With r²SCAN+SOC, we obtain for hexagonal strontium nickelate (ε_biax = +2.4% in the (11-20) plane, all other strains zero) (remark: doubtful) a hole conductivity effective mass (directional harmonic mean) of 3.940 mₑ. In experiments on MnSn2 (tetragonal, I4/mcm), the formation enthalpy is -27.4 kJ/mol (298 K). With TM, we obtain for manganese distannide in P4/mmm, tetragonal (remark: not the ground state) a formation energy from the elements of 0.05 eV per atom. Calculations on Cu2NiSn in P4/mmm (-4.5% uniaxial strain along [110]) with rMS-RPBEl yield a DOS near EF (about ±0.2 eV) of 0.408 states/eV per atom, a ⟨vF⟩ of 7.466 10⁵ m/s, an energy relative to the unstrained structure of 20.35 meV per atom and a σ (uniaxial, tension positive) of -11.43 GPa. With r²SCAN, we obtain for Ga4CdAs4Se in Cm, monoclinic a V/N of 23.8 Å³/atom. With r²SCAN, we obtain for PdCoFeV in Pmmm, orthorhombic (remark: doubtful) a V/N of 12.8 Å³/atom. With SevenNet-0 (machine-learned potential), we obtain for SnBa6O8 in Fm-3m, cubic a formation energy from the elements of -2.42 eV per atom. With PBEsol, we obtain for Co2Fe2Mn in Fmm2, orthorhombic a net magnetic moment μ of 1.95 μB/atom. With PBEsol, we obtain for Be2Mg5Se3Te4 in R3m, rhombohedral a formation energy from the elements of -0.81 eV per atom. As measured, unstrained KBr (rock salt, Fm-3m) has a band gap of 7.4 eV (mostly low-temperature values). Calculations on rocksalt potassium bromide in Fm-3m, cubic (+3% [111] uniaxial strain) with GW (G0W0@r²SCAN) yield a computed Eg (direct) of 7.300 eV. Calculations on WV4 in I4/m, tetragonal with HSE06 yield a DOS near EF (about ±0.2 eV) of 1.000 states/eV per atom, a G_VRH of 33.80 GPa, a Hill Young's modulus EH of 96.62 GPa, an elastic tensor component C11 of 297.2 GPa, an elastic tensor component C12 of 219.2 GPa and an elastic tensor component C13 of 165.9 GPa. Calculations on Be3MgSe4 in P-43m, cubic with r²SCAN yield a V/N of 19.4 Å³/atom. Calculations on Mn2GeI6 in P-31m, trigonal with r²SCAN+rVV10 yield a bulk elastic modulus of 19 GPa. Calculations on AuMn3V2 in P63/mmc, hexagonal with HSE06 yield a DOS near EF (about ±0.4 eV) of 0.636 states/eV per atom. Calculations on VUC2 in Pnma, orthorhombic with PET-OMat-S (machine-learned potential) yield a V/N of 11.9 Å³/atom. Calculations on Ag4CuIn3 in P3m1 (+1.6% biaxial strain in the (11-20) plane) with r²SCAN yield a lattice constant a of 3.132 Å, a lattice constant c of 18.47 Å, a calculated density of 9.030 g/cc, a mean nearest-neighbour (NN) spacing of 2.861 Å, a min. Cu–1NN distance of 2.683 Å and a longest Cu–neighbour distance in the first coordination sphere of 2.756 Å. With PBEsol, we obtain for NiAs-type scandium monotelluride in P63/mmc, hexagonal (remark: doubtful) a ⟨vF⟩ of 3.149 10⁵ m/s. With r²SCAN+SOC, we obtain for Pd4Ag2ZnHg in P4/mmm a DOS near EF (about ±0.2 eV) of 0.239 states/eV per atom. Calculations on Ca2Co2SiN in Immm (-1.5% biaxial strain in the (010) plane, other dimensions held) with PBEsol yield a DOS near EF (about ±0.2 eV) of 0.512 states/eV per atom, an energy relative to the unstrained structure of 5.128 meV per atom and an average in-plane stress (tensile positive) of -3.420 GPa. With PBEsol+DMFT, we obtain for CrLa2MgO6 in R-3, rhombohedral a computed Eg of 0.31 eV. With PBEsol, we obtain for Ti6CrSb2 in Amm2 (-1% uniaxial strain along [001]) a computed Eg of 0.00 eV. With r²SCAN, we obtain for HfCu2MgSe4 in I-4, tetragonal a calculated density of 5.638 g/cc, a mean nearest-neighbour (NN) spacing of 2.463 Å, a lattice constant a of 5.724 Å, a lattice constant c of 11.61 Å and a mean bond length between the Hf site and its 4 nearest neighbours of 2.525 Å. Calculations on PtBa in P63/mmc, hexagonal with WC yield a G_VRH of 22.36 GPa, a Hill Young's modulus EH of 60.37 GPa, an elastic tensor component C11 of 91.33 GPa, an elastic tensor component C12 of 49.19 GPa, an elastic tensor component C13 of 48.47 GPa and an elastic tensor component C33 of 138.2 GPa. With LAK, we obtain for Au5Mn in Cmmm, orthorhombic a net magnetic moment μ of 0.74 μB/atom. Calculations on Fe2TeSeS2 in Pm, monoclinic (at 12 GPa) with HSE12s (remark: doubtful) yield a computed Eg of 0.28 eV. With AM05, we obtain for Ca4H6BrCl in C2/m, monoclinic a hole conductivity effective mass (directional harmonic mean) of 0.209 mₑ. With PBE+U, we obtain for FePtGe2O6 in Cmmm, orthorhombic a V/N of 10.8 Å³/atom. Calculations on Ni2Se3S in C2/m, monoclinic (C2/m ordering, 42% unlike pairs) with rev-vdW-DF2 yield a computed Eg of 0.00 eV. With PBEsol0, we obtain for C16H11BrO in P1, triclinic a computed Eg of 3.83 eV. With vdW-DF2, we obtain for In2TeSe in P63mc, hexagonal a V/N of 38.3 Å³/atom. With PBEsol, we obtain for CoRuBa2O6 in C2/m, monoclinic (with the lattice vectors of Sr2RuCoO6) a mean nearest-neighbour (NN) spacing of 2.063 Å and a mean bond length between the Ba site and its 12 nearest neighbours of 2.709 Å. Calculations on CsCl-type RuV (at 16 GPa) with HISS yield a DOS near EF (about ±0.2 eV) of 1.062 states/eV per atom and a ⟨vF⟩ of 4.499 10⁵ m/s. With HSE06+D3, we obtain for H3PSe4 in Cm a computed Eg (direct) of 3.092 eV.